Task: estimate the r²SCAN result for a (10-11) film of Cr2Pd2C (about 7 Å thick (on the ordered crystal's own axes), with Mn for the outermost Cr).
Answer: density of states within about 0.2 eV of the Fermi energy 0.626 states/eV per atom, spin polarization near E$_F$ 30.52 % and maximum spin magnetic moment on a single atom 3.509 Bohr magnetons

Q: What does r²SCAN give for a (100)-oriented surface of NbRhAu in I4mm, No. 107 (8.4 Å thick film)?
A: The density of states within about 0.2 eV of the Fermi energy is 0.790 states/eV per atom.

Q: What does PBEsol give for a (110)-oriented surface of Hf$_5$Ru$_4$In in P4/mmm, No. 123 (4.5 Å thick film) (remark: doubtful)?
A: The density of states within about 0.2 eV of the Fermi energy is 0.723 states/eV per atom.

Task: estimate the PBEsol result for V3PtN in C2/m.
Answer: density of states within about 0.2 eV of the Fermi energy 0.834 states/eV per atom, G$_{Hill}$ 117.0 GPa, Hill Young's modulus E$_H$ 305.0 GPa, Poisson's ratio (Hill) 0.303, v$_L$ (polycrystal) 6.344 km/s and polycrystalline transverse sound velocity 3.373 km/s